First-principles data

Within the study of a defect (r2SCAN, against HSE06's band edges), interstitial Ga in monoclinic Lu2O3 (C2/m) is found to have a defect's formation energy in mid-gap, under the growth that favours it of 3.22 eV and an interstitial's formation energy in mid-gap, from its element of 3.22 eV.
The point defect H_i in ordered Mg0.25Hg0.25Zn0.5S (I-42m, no. 121) was studied in the study of a defect (r2SCAN, against HSE06's band edges), where its defect's formation energy in mid-gap, under the growth that favours it equals 1.28 eV.
Within the study of a defect (r2SCAN, against HSE06's band edges), the point defect Sb_S in Ag2HgSiSeS3 (Cm, no. 8) is found to have a defect's formation energy in mid-gap, under the growth that favours it of 1.15 eV.
Sr on La's site in weberite-type La3TaO7 (Cmcm) was studied in the study of a defect (r2SCAN, against HSE06's band edges, with one trapped carrier's self-interaction removed), where its defect's formation energy in mid-gap, under the growth that favours it equals -0.41 eV.
Within the study of a defect (r2SCAN, against HSE06's band edges, with one trapped carrier's self-interaction removed), the point defect Li_i in Ti3W2O12 (Pbcn, no. 60) is found to have a defect's formation energy in mid-gap, under the growth that favours it of -1.03 eV and an interstitial's formation energy in mid-gap, from its element of -3.76 eV.
The point defect Cr_Y in Y2Mo4O15 (P2_1/c, no. 14) was studied in the study of a defect (r2SCAN, against HSE06's band edges), where its defect's formation energy in mid-gap, under the growth that favours it equals 1.40 eV.
P on Te's site in MgCd4Te5 (I-4m2) was studied in the study of a defect (r2SCAN+rVV10, against HSE06's band edges, with one trapped carrier's self-interaction removed), where its defect's formation energy in mid-gap, under the growth that favours it equals 0.61 eV.
Within the study of a defect (r2SCAN+rVV10, against HSE06's band edges), interstitial C in Ga4Sb3As (I-42m) is found to have a defect's formation energy in mid-gap, under the growth that favours it of 4.08 eV and an interstitial's formation energy in mid-gap, from its element of 4.08 eV.
Within the study of a defect (r2SCAN, against HSE06's band edges, with one trapped carrier's self-interaction removed), Ge on P's site in ZnAlPSe (R3m) is found to have a defect's formation energy in mid-gap, under the growth that favours it of 0.78 eV.
Within the study of a defect (r2SCAN+rVV10, against HSE06's band edges), the point defect Cu_i in La3Cu3Bi4 (I-43d, no. 220) is found to have a defect's formation energy in mid-gap, under the growth that favours it of 1.40 eV and an interstitial's formation energy in mid-gap, from its element of 1.40 eV.
Within the study of a defect (r2SCAN, against HSE06's band edges), the point defect Co_Al in In2AlP3 (I-4m2, no. 119) is found to have a defect's formation energy in mid-gap, under the growth that favours it of 1.32 eV and a defect's formation energy in mid-gap on its cheapest site, under the growth that favours it of 1.32 eV.
The point defect Ge_S in ordered Mg0.25Zn0.75S (P-43m, no. 215) was studied in the study of a defect (r2SCAN, against HSE06's band edges), where its defect's formation energy in mid-gap, under the growth that favours it equals 2.74 eV.
Within the study of a defect (r2SCAN, against HSE06's band edges), the point defect Ca_La in LaV3O9 (P2_1/m, no. 11) is found to have a defect's formation energy in mid-gap, under the growth that favours it of 1.02 eV.
The point defect Na_Zn in Mg8ZnN6 (P6_3/mcm, no. 193) was studied in the study of a defect (r2SCAN, against HSE06's band edges), where its defect's formation energy in mid-gap, under the growth that favours it equals 3.78 eV.
The point defect Ag_Sn in BeSnP2 (I-42d, no. 122) was studied in the study of a defect (r2SCAN, against HSE06's band edges), where its defect's formation energy in mid-gap, under the growth that favours it equals 2.48 eV.
The point defect Sc_i in AgCuGa2O4 (P-6m2, no. 187) was studied in the study of a defect (r2SCAN, against HSE06's band edges), where its defect's formation energy in mid-gap, under the growth that favours it equals 5.46 eV and its interstitial's formation energy in mid-gap, from its element equals -2.02 eV.
The point defect Bi_Hf in ordered Hf0.5Zr0.5O2 (P2_1/c, no. 14) was studied in the study of a defect (r2SCAN, against HSE06's band edges), where its defect's formation energy in mid-gap, under the growth that favours it equals 0.50 eV.
The point defect Ag_i in ferroelectric BaAl2O4 was studied in the study of a defect (r2SCAN, against HSE06's band edges), where its defect's formation energy in mid-gap, under the growth that favours it equals 1.67 eV and its mid-gap cost of interstitial Ag from its element equals 1.67 eV.
The point defect Ag_i in ordered MgGe0.5Si0.5N2 (Pmn2_1, no. 31) was studied in the study of a defect (r2SCAN, against HSE06's band edges), where its defect's formation energy in mid-gap, under the growth that favours it equals 5.76 eV and its mid-gap cost of interstitial Ag from its element equals 5.76 eV.
Within the study of a defect (r2SCAN, against HSE06's band edges), Ga on Ge's site in Zn2GeO4 (P4122) is found to have a defect's formation energy in mid-gap, under the growth that favours it of 0.78 eV.
The point defect Ni_i in δ-WO3 was studied in the study of a defect (r2SCAN, against HSE06's band edges), where its defect's formation energy in mid-gap, under the growth that favours it equals -1.29 eV and its interstitial's formation energy in mid-gap, from its element equals -1.69 eV.
N on P's site in Mg2Sn2AsP3 (C2) was studied in the study of a defect (r2SCAN+rVV10, against HSE06's band edges), where its defect's formation energy in mid-gap, under the growth that favours it equals 1.75 eV and its defect's formation energy in mid-gap on its cheapest site, under the growth that favours it equals 1.75 eV.
Within the study of a defect (r2SCAN+rVV10, against HSE06's band edges), the point defect Ru_W in 2H-WS2 is found to have a defect's formation energy in mid-gap, under the growth that favours it of 2.37 eV.
Interstitial Mg in Y4C7 (P21/c) was studied in the study of a defect (r2SCAN, against HSE06's band edges), where its defect's formation energy in mid-gap, under the growth that favours it equals 1.61 eV and its interstitial's formation energy in mid-gap, from its element equals 1.61 eV.